Calculated properties

* gas-phase H$_{2}$CN fragmenting into CH$_{2}$ and atomic nitrogen, parent molecule: methaniminyl radical: r²SCAN-D4//ωB97X-D3(BJ) (remark: not checked against measurements) bond dissociation energy at 0 K 6.23 eV
* gas-phase BiH$_{3}$ fragmenting into BiH$_{2}$ and atomic hydrogen: PBE0-D3(BJ)//ωB97X-D3(BJ) (remark: not checked against measurements) bond dissociation energy at 0 K 2.42 eV
* dissociation of gaseous TeCl into Te and Cl atoms: CCSD(T)//ωB97X-D3(BJ) (remark: not checked against measurements) bond dissociation energy at 0 K 2.56 eV
* gas-phase dissociation TaCl4(OMe) → TaCl4 + OCH3: ωB97M-V//ωB97X-D3(BJ) (remark: not checked against measurements) bond dissociation energy at 0 K 3.94 eV
* gas-phase dissociation AuMe2(PMe3) → AuMe2 + PMe3: r²SCAN-D4//ωB97X-D3(BJ) (remark: not checked against measurements) bond dissociation energy at 0 K 1.18 eV
* dissociation of gaseous SrI into Sr and I atoms: B2GP-PLYP-D3(BJ)//ωB97X-D3(BJ) (remark: not checked against measurements; the neutral has a lower form) bond dissociation energy at 0 K 3.06 eV
* gas-phase dissociation ZrF4(py) → ZrF3(py) + F, py: pyridine: ωB97M-V//ωB97X-D3(BJ) (remark: not checked against measurements) bond dissociation energy at 0 K 6.62 eV
* gas-phase dissociation Ru(tBu-dad) → Ru + tBu-dad, tBu-dad: 1,4-di-tert-butyl-1,4-diazabutadiene: ωB97M-V//ωB97X-D3(BJ) (remark: not checked against measurements; a ground state's spin is unsure; an atom's spin-orbit lowering may be too small) bond dissociation energy at 0 K 2.30 eV
* gas-phase CrI$_{3}$ fragmenting into CrI$_{2}$ and atomic iodine: r²SCAN-D4//ωB97X-D3(BJ) (remark: not checked against measurements; includes a large, rough spin-orbit shift) bond dissociation energy at 0 K 1.91 eV
* the gas-phase dissociation SiH2(OSiMe3) → SiH2 + OSiMe3: ωB97M-V//ωB97X-D3(BJ) (remark: not checked against measurements) bond dissociation energy at 0 K 4.35 eV
* the gas-phase dissociation W(tBu)Cl5 → WCl5 + tBu: ωB97M-V//ωB97X-D3(BJ) (remark: not checked against measurements) bond dissociation energy at 0 K 0.46 eV
* gas-phase FSO$_{3}$H fragmenting into SO$_{2}$(OH) and atomic fluorine, parent molecule: fluorosulfonic acid: PBE0-D3(BJ)//ωB97X-D3(BJ) (remark: not checked against measurements) bond dissociation energy at 0 K 4.41 eV
* gas-phase dissociation 1,4-C6H4(NH2)2 → C6H7N2 (SMILES [NH]c1ccc(N)cc1) + H, parent molecule: 1,4-diaminobenzene: CCSD(T)//ωB97X-D3(BJ) (remark: not checked against measurements) bond dissociation energy at 0 K 3.68 eV
* gas-phase ZrCl$_{2}$(NH$_{2}$) fragmenting into ZrCl(NH$_{2}$) and atomic chlorine: r²SCAN-D4//ωB97X-D3(BJ) (remark: not checked against measurements; a ground state's spin is unsure) bond dissociation energy at 0 K 5.44 eV
* the gas-phase dissociation PtS2 → PtS + S: PBE0-D3(BJ)//ωB97X-D3(BJ) (remark: not checked against measurements) bond dissociation energy at 0 K 3.46 eV
* gas-phase dissociation TeEt2 → TeEt + C2H5: r²SCAN-D4//ωB97X-D3(BJ) (remark: not checked against measurements) bond dissociation energy at 0 K 1.93 eV